First-principles data

Crystal  System  Functional  Remark  Result
single gas-phase pair of neutral Zr and Tc atoms  lowest state found, E(AB) − E(A) − E(B)  scalar-relativistic ωB97M-V  not checked against measurements  interaction energy (0.7 Å apart) 840.0 eV; interaction energy (0.8 Å apart) 508.7 eV; interaction energy (0.9 Å apart) 303.2 eV; interaction energy (1 Å apart) 179.5 eV; interaction energy (1.1 Å apart) 106.0 eV; interaction energy (1.2 Å apart) 61.77 eV
an isolated pair of neutral P and Pb atoms  lowest electronic state found, relative to the separate atoms  scalar-relativistic Hartree-Fock  not checked against measurements; lacks spin-orbit coupling, which matters here  interaction energy (1.6 Å apart) 12.75 eV; interaction energy (1.8 Å apart) 4.917 eV; interaction energy (2 Å apart) 1.587 eV; interaction energy (2.2 Å apart) 0.051 eV
single gas-phase pair of neutral S and W atoms  lowest state found, E(AB) − E(A) − E(B)  scalar-relativistic ωB97M-V  not checked against measurements  interaction energy (0.25 Å apart) 10915.9 eV; interaction energy (0.3 Å apart) 6951.7 eV; interaction energy (0.35 Å apart) 4649.0 eV; interaction energy (0.4 Å apart) 3223.2 eV; interaction energy (0.45 Å apart) 2275.6 eV; interaction energy (0.5 Å apart) 1631.8 eV
single gas-phase pair of neutral Sc and Ta atoms  lowest state found, E(AB) − E(A) − E(B)  scalar-relativistic Hartree-Fock  not checked against measurements; lacks spin-orbit coupling, which matters here  interaction energy (1 Å apart) 142.5 eV; interaction energy (1.1 Å apart) 91.85 eV; interaction energy (1.2 Å apart) 60.28 eV; interaction energy (1.3 Å apart) 39.51 eV; interaction energy (1.4 Å apart) 25.87 eV; interaction energy (1.5 Å apart) 17.01 eV
an isolated pair of neutral O and W atoms  lowest electronic state found, relative to the separate atoms  scalar-relativistic MP2  not checked against measurements  interaction energy (0.2 Å apart) 9266.3 eV; interaction energy (0.3 Å apart) 3678.9 eV; interaction energy (0.35 Å apart) 2449.9 eV; interaction energy (0.4 Å apart) 1680.9 eV; interaction energy (0.45 Å apart) 1189.5 eV; interaction energy (0.5 Å apart) 861.9 eV
single gas-phase pair of neutral Mo and Ru atoms  lowest state found, E(AB) − E(A) − E(B)  scalar-relativistic PBE0  not checked against measurements  interaction energy (0.7 Å apart) 895.6 eV; interaction energy (0.8 Å apart) 525.1 eV; interaction energy (0.9 Å apart) 305.2 eV; interaction energy (1 Å apart) 179.3 eV; interaction energy (1.1 Å apart) 106.2 eV; interaction energy (1.2 Å apart) 62.10 eV
single gas-phase pair of neutral Ba and La atoms  lowest state found, E(AB) − E(A) − E(B)  scalar-relativistic Hartree-Fock  not checked against measurements  interaction energy (0.35 Å apart) 11049.0 eV; interaction energy (0.4 Å apart) 7616.1 eV; interaction energy (0.45 Å apart) 5436.4 eV; interaction energy (0.5 Å apart) 3858.9 eV; interaction energy (0.6 Å apart) 2121.8 eV; interaction energy (0.7 Å apart) 1298.0 eV
single gas-phase pair of neutral S and Ru atoms  lowest state found, E(AB) − E(A) − E(B)  scalar-relativistic MP2  not checked against measurements  interaction energy (0.3 Å apart) 5043.1 eV; interaction energy (0.35 Å apart) 3515.2 eV; interaction energy (0.4 Å apart) 2471.1 eV; interaction energy (0.45 Å apart) 1760.9 eV; interaction energy (0.5 Å apart) 1290.3 eV; interaction energy (0.6 Å apart) 740.0 eV
an isolated pair of neutral Hf and Os atoms  lowest electronic state found, relative to the separate atoms  scalar-relativistic r²SCAN  not checked against measurements  interaction energy (0.45 Å apart) 7241.1 eV; interaction energy (0.5 Å apart) 5087.5 eV; interaction energy (0.6 Å apart) 2572.5 eV; interaction energy (0.7 Å apart) 1383.4 eV; interaction energy (0.8 Å apart) 778.5 eV; interaction energy (0.9 Å apart) 448.5 eV
single gas-phase pair of neutral O and K atoms  lowest state found, E(AB) − E(A) − E(B)  scalar-relativistic LDA  not checked against measurements  interaction energy (0.8 Å apart) 71.61 eV; interaction energy (0.9 Å apart) 39.99 eV; interaction energy (1 Å apart) 22.50 eV; interaction energy (1.1 Å apart) 12.72 eV; interaction energy (1.2 Å apart) 7.070 eV; interaction energy (1.3 Å apart) 3.567 eV
isolated neutral Pd–Pd diatomic system  lowest state found, E(AB) − E(A) − E(B)  scalar-relativistic MP2  not checked against measurements; less sure, as one determinant describes the pair poorly  interaction energy (0.45 Å apart) 4102.9 eV
single gas-phase pair of neutral Cu and Re atoms  lowest state found, E(AB) − E(A) − E(B)  scalar-relativistic MP2  not checked against measurements; lacks spin-orbit coupling, which matters here; less sure, as one determinant describes the pair poorly  interaction energy (1 Å apart) 152.1 eV; interaction energy (1.1 Å apart) 93.48 eV; interaction energy (1.2 Å apart) 57.85 eV; interaction energy (1.5 Å apart) 14.73 eV
single gas-phase pair of neutral B and Fe atoms  lowest state found, E(AB) − E(A) − E(B)  scalar-relativistic Hartree-Fock  not checked against measurements  interaction energy (0.1 Å apart) 9356.0 eV; interaction energy (0.125 Å apart) 6540.4 eV; interaction energy (0.15 Å apart) 4786.6 eV; interaction energy (0.2 Å apart) 2763.0 eV; interaction energy (0.25 Å apart) 1703.1 eV; interaction energy (0.3 Å apart) 1110.1 eV
single gas-phase pair of neutral Ti and Y atoms  lowest state found, E(AB) − E(A) − E(B)  scalar-relativistic Hartree-Fock  not checked against measurements  interaction energy (1.2 Å apart) 57.09 eV; interaction energy (1.3 Å apart) 38.45 eV; interaction energy (1.4 Å apart) 26.17 eV; interaction energy (1.5 Å apart) 18.02 eV; interaction energy (1.6 Å apart) 12.63 eV; interaction energy (1.8 Å apart) 6.617 eV
single gas-phase pair of neutral N and Ru atoms  lowest state found, E(AB) − E(A) − E(B)  scalar-relativistic MP2  not checked against measurements; far from CCSD(T), as second order isn't enough  interaction energy (1.4 Å apart) -5.292 eV
single gas-phase pair of neutral Ar and Rb atoms  lowest state found, E(AB) − E(A) − E(B)  scalar-relativistic CCSD(T)  not checked against measurements  interaction energy (0.4 Å apart) 2423.5 eV; interaction energy (0.45 Å apart) 1747.9 eV; interaction energy (0.5 Å apart) 1270.9 eV; interaction energy (0.6 Å apart) 730.4 eV; interaction energy (0.7 Å apart) 460.8 eV; interaction energy (0.8 Å apart) 306.8 eV
single gas-phase pair of neutral Co and Rb atoms  lowest state found, E(AB) − E(A) − E(B)  scalar-relativistic CCSD(T)  not checked against measurements  interaction energy (1.4 Å apart) 16.58 eV; interaction energy (1.5 Å apart) 10.66 eV; interaction energy (1.6 Å apart) 7.093 eV; interaction energy (1.8 Å apart) 3.099 eV; interaction energy (2 Å apart) 1.267 eV; interaction energy (2.2 Å apart) 0.343 eV
single gas-phase pair of neutral Si and Ta atoms  lowest state found, E(AB) − E(A) − E(B)  scalar-relativistic LDA  not checked against measurements  interaction energy (0.6 Å apart) 785.9 eV; interaction energy (0.7 Å apart) 460.0 eV; interaction energy (0.8 Å apart) 285.5 eV
single gas-phase pair of neutral Si and Ar atoms  lowest state found, E(AB) − E(A) − E(B)  scalar-relativistic LDA  not checked against measurements  interaction energy (0.45 Å apart) 858.7 eV; interaction energy (0.5 Å apart) 636.5 eV; interaction energy (0.6 Å apart) 375.4 eV; interaction energy (0.7 Å apart) 240.1 eV; interaction energy (0.8 Å apart) 163.6 eV; interaction energy (0.9 Å apart) 114.1 eV
single gas-phase pair of neutral Ag and Ba atoms  lowest state found, E(AB) − E(A) − E(B)  scalar-relativistic CCSD(T)  not checked against measurements  interaction energy (1.8 Å apart) 9.871 eV; interaction energy (2 Å apart) 4.153 eV; interaction energy (2.2 Å apart) 1.387 eV; interaction energy (2.4 Å apart) -0.030 eV; interaction energy (2.6 Å apart) -0.775 eV
single gas-phase pair of neutral Sc and Ag atoms  lowest state found, E(AB) − E(A) − E(B)  scalar-relativistic Hartree-Fock  not checked against measurements  interaction energy (0.6 Å apart) 983.6 eV; interaction energy (0.7 Å apart) 558.8 eV; interaction energy (0.8 Å apart) 327.7 eV; interaction energy (0.9 Å apart) 201.3 eV; interaction energy (1 Å apart) 128.6 eV; interaction energy (1.1 Å apart) 84.35 eV
single gas-phase pair of neutral Hg and Tl atoms  lowest state found, E(AB) − E(A) − E(B)  scalar-relativistic ωB97M-V  not checked against measurements; lacks spin-orbit coupling, which matters here  interaction energy (1.2 Å apart) 173.6 eV; interaction energy (1.3 Å apart) 115.3 eV; interaction energy (1.4 Å apart) 76.23 eV; interaction energy (1.5 Å apart) 50.71 eV; interaction energy (1.6 Å apart) 33.38 eV; interaction energy (1.8 Å apart) 14.40 eV
single gas-phase pair of neutral Ag and Au atoms  lowest state found, E(AB) − E(A) − E(B)  scalar-relativistic PBE0  not checked against measurements  interaction energy (1.5 Å apart) 33.62 eV; interaction energy (1.6 Å apart) 21.10 eV; interaction energy (1.8 Å apart) 7.220 eV; interaction energy (2 Å apart) 1.268 eV; interaction energy (2.2 Å apart) -1.101 eV; interaction energy (2.4 Å apart) -1.878 eV
single gas-phase pair of neutral Tc and Ba atoms  lowest state found, E(AB) − E(A) − E(B)  scalar-relativistic r²SCAN  not checked against measurements; r2SCAN's free Tc atom has a configuration that isn't the lowest in CCSD(T)  interaction energy (1.1 Å apart) 169.3 eV; interaction energy (1.2 Å apart) 108.3 eV; interaction energy (1.3 Å apart) 69.09 eV; interaction energy (1.4 Å apart) 43.13 eV; interaction energy (1.5 Å apart) 26.23 eV; interaction energy (1.6 Å apart) 15.32 eV